Simulation summary

anatase (titanium(IV) oxide), Fe$_{Ti}$ defect, charge -1, spin 5/2, about D2d symmetry, nucleus: Ti with 6 O at 1.90 to 2.00 Å, 3.03 Å from the atom with the most spin, mean of 4 alike / PBEsol on HSE06 geometries (remark: hardly checked against measurements for such a metal) / A$_{iso}$(⁴⁷Ti) -0.44 MHz / dipolar hyperfine constant T for ⁴⁷Ti (A∥ = a$_{iso}$ + 2T) -0.18 MHz
elemental silicon, nearest-neighbor B$_{Si}$–Na$_{i}$ pair, charge 0, C3v symmetry / PBEsol at r²SCAN's lattice / shortest defect bond length d_B-Si from a single-k-point calculation in the 64-site supercell 2.063 Å / length of the Na–B bond at the defect center in a supercell of 64 lattice sites with single-k-point sampling 2.355 Å
β-trisilicon tetranitride in P6$_{3}$/m, no. 176, Ta$_{i}$ defect, in its lowest form at each charge / DFT-r2SCAN (remark: the supercell may bias an open shell's anisotropy; not checked against measurements) / strain derivative of the defect formation energy, dE_f/dε, for biaxial tension in the (001) plane, q = +1, E$_{F}$ at the VBM -40 meV/% / strain derivative of the defect formation energy for uniaxial stress along [100] (tensile strain positive), charge state +1, E$_{F}$ at the VBM, minimum over defect orientations -64 meV/% / upper limit over orientations of the formation energy vs. tensile strain slope, uniaxial stress along [100], charge +1, Fermi energy at the valence band edge 19 meV/%
pristine ($\bar{1}$11) facet of m-HfO$_{2}$, N atom (bonded to 2 C and Hf, and to Hf of the surface; one of 2 alike) of intact adsorbed Hf(NMe2)4, coverage 0.76 per nm² / HSE06 ΔSCF on r²SCAN+rVV10 geometries (remark: not checked against measurements) / N 1s binding energy shift relative to N bonded to 2 C and one Hf in gas-phase TDMAH -0.10 eV